Simulation summary

Task: estimate the HSE06 on r²SCAN geometries result for an O atom (neighbours Zn at 1.97 Å (which has 4 O), Zn at 1.98 Å (4 O), In at 2.15 Å (5 O), In at 2.22 Å (6 O); 2.53 Å from the defect) at an O vacancy (charge +1; the missing O was bonded to 2 In and 1 Zn; nearest metals In at 2.0 Å, In at 2.0 Å, Zn at 2.2 Å, Zn at 3.1 Å and Ga at 3.1 Å) in low-density non-crystalline InGaZnO4 (mass density 5.24 g/cm³) (remark: a learned potential made the glass; this form is never the stable one in HSE06).
Answer: site-projected s spin magnetisation (PAW sphere) 0.008 electrons and atomic p spin population (PAW sphere) 0.057 electrons